Compound; Case; Method; Remark; Mo 3d5/2 BE (vs. E_F, one-point calibration to experiment) [eV]
bare Ir(111); "Mo atom (in Cl3Mo; bonded to 3 Cl, and to 3 Ir of the surface) of the adsorbed product of the step MoCl4* → MoCl3* + Cl* (earlier: MoCl5 dissociates at its bond to Cl), coverage 0.98 per nm²"; RPBE ΔSCF on r2SCAN+rVV10 geometries; "its lab check passed, but had no case like this; its calibration, in a metal, may not carry over; the product may have lower forms; less sure for a transition metal in a compound"; 228.57